[HSE06+D3] SiCl3 (space group R-3), pressure: 2 GPa: calculated smallest direct gap = 6.442 eV
[GFN1-xTB (tight binding)] 2H-WSe2 (space group P6_3/mmc), uniaxial [11-20] strain of +3%: energy relative to the unstrained cell = 8.584 meV/atom, uniaxial stress, positive in tension = 4.668 GPa
[r2SCAN+rVV10] NbRu5 (space group P-62m): density of states within about 0.2 eV of the Fermi level = 0.969 states/eV per atom
[vdW-DF] Y4PNS2 (space group P2/m): energy of formation = -2.07 eV per atom
[hybrid DFT (HSE06)] MgCu2ZrTe4 (space group I-42m): energy of formation = -0.61 eV per atom
[DFT (PBEsol)] HfPtSi (space group F-43m), uniaxial [001] strain of +1%: energy relative to the unstrained cell = 0.738 meV/atom, uniaxial stress, positive in tension = 1.424 GPa
[DFT (PBEsol)] ordered Cd0.75Hg0.25Te (space group P3m1): volume = 34.3 Å³ per atom
[DFT (r2SCAN)] Pd3Se2 (space group R32), pressure: 10 GPa: volume = 17.4 Å³ per atom
[DFT (PBEsol)] RhSn2 (space group Fm-3m): lowest optical phonon at the zone centre (negative if imaginary) = 143.0 cm⁻¹
[HISS] CaGe2O5 (space group P-1), +2% biaxial strain in the (100) plane, other dimensions held: calculated band gap = 5.46 eV
[PET-OMat-S (machine-learned potential)] Rb3K3TeS2Se3 (space group R3), uniaxial [1-100] strain of -1.5% (remark: without LO-TO splitting): top optical phonon = 348 cm⁻¹
[MS2] CsPbSbBr6 (space group P312) (remark: doubtful: it includes the strain energy of another functional's geometry): energy of formation = -1.09 eV per atom
[DFT (PBEsol)] CaLa2SnO6 (space group R3): hole mass (harmonic mean over directions) = 1.477 m_e, shear modulus (Hill average) = 52.73 GPa, Young's modulus (Hill average) = 135.7 GPa, elastic constant C11 = 227.7 GPa, elastic constant C12 = 113.8 GPa
[r2SCAN+D3(BJ)] In4TeSe2S (space group Pm): lowest optical phonon at the zone centre (negative if imaginary) = 39.17 cm⁻¹
[hybrid DFT (HSE06)] YRhNiIn (space group Imm2) (remark: doubtful: it relaxed to a cell whose proportions differ from the given one's by over 8%): calculated band gap = 0.00 eV
[PET-OMAD-S+D3(BJ) (machine-learned potential)] BeSe (space group P4/nmm), uniaxial [100] strain of +1%: volume = 17.0 Å³ per atom